First-principles data

Compound; Space group; System; Theory; Remark; Result
W-substituted orthorhombic Pca2_1 Hf0.5Zr0.5O2 (W on 12.5% of cation sites) compensated by vacancies on 6.25% of cation sites; -; stress-free, one quasi-random Zr14Hf12W4O64 cell; r2SCAN+rVV10; the polar phase is strongly distorted; "Q_Bader(W), mean 3.15 e; Q_Bader(Hf), mean 2.73 e; Q_Bader(Zr), mean 2.69 e; Q_Bader(O), mean -1.30 e"
random bcc W0.917Ru0.083 alloy; -; -; r2SCAN meta-GGA; -; "⟨q_Bader(W)⟩ 0.07 e; ⟨q_Bader(Ru)⟩ -0.72 e"
WSi2 (tungsten silicide); No. 139; -; r2SCAN meta-GGA; -; "mean net Bader charge per W atom 0.10 e; mean net Bader charge per Si atom -0.05 e"
W2C; P-31m; -; r2SCAN meta-GGA; -; "mean net Bader charge per W atom 0.85 e; mean net Bader charge per C atom -1.71 e"